Simulation summary

formula; functional; d(Si-I) for the reacting bond of reactant 1 [angstrom]; Mayer bond order (MBO) of the reactive Si–I bond in the first reactant; Hirshfeld charge of Si in the first reactant [e]; internuclear distance of the reacting H–P bond in the second reactant [angstrom]; H–P Mayer bond order in the second reactant (reacting bond)
reaction of SiH2I2 with PH3 to form PH2SiH2I and HI in the gas phase; ωB97X-D3(BJ); 2.41; 1.18; 0.24; 1.42; 0.98